formula	symmetry	system	method	formation enthalpy [eV per atom]
ZrMn₆GaSn₅	P-6m2, hexagonal	-	r2SCAN	-0.2
La2Pd5Ge2	P4/mmm	-	r2SCAN	-0.8
Au₂SnSe₃	Cc, monoclinic	-	r2SCAN+rVV10	-0.1
Y24Cu7CrO48	P-1	-	r2SCANh	-3.1
KCuZrS₃	Cmcm, orthorhombic	-	HSE06	-1.4
ZnAlSbTe	Pmn21	-	HSE06+D3	-0.3
Ba₂HfTiO₆	Fm-3m, cubic	NSP calculation	r2SCANh	-3.5
CaPdF₄	I4/mcm, tetragonal	-	r2SCAN	-2.8
Lu6Al2C	P4/mmm	-	r2SCAN+rVV10	-0.4
Zr₂Fe₃Si	Cmcm, orthorhombic	-	r2SCAN	-0.4
Cu₂InGaS₄	I-4, tetragonal	-	r2SCAN	-0.7
MnAuSn	F-43m, cubic	-	r2SCAN	-0.3
rhombohedral BaBiO₃	-	-	r2SCAN	-2.0
stannite Cu₂MgSnS₄	-	-	r2SCANh	-0.8
Ru3AuAl4	P4/mmm	-	r2SCAN	-0.7
Ti₃AlB₄	Pmmm, orthorhombic	-	r2SCAN	-0.9